First-principles data

kyawthuite (bismuth antimonate)
functional: r2SCAN meta-GGA
highest zone-center phonon frequency with LO-TO splitting: 777 cm⁻¹

delafossite LaCuO2 (space group R-3m)
functional: BLYP
highest zone-center phonon frequency with LO-TO splitting: 647 cm⁻¹

rock-salt sodium bromide
functional: r²SCAN+rVV10
highest zone-center phonon frequency with LO-TO splitting: 214 cm⁻¹
Γ-point LO phonon wavenumber: 214 cm⁻¹
measured: zone-centre LO phonon 209 cm⁻¹ (infrared reflectivity oscillator fit)

zinc selenide
functional: PBE0
highest zone-center phonon frequency with LO-TO splitting: 251 cm⁻¹
Γ-point LO phonon wavenumber: 251 cm⁻¹
measured: zone-centre LO phonon 253 cm⁻¹ (zincblende, 300 K)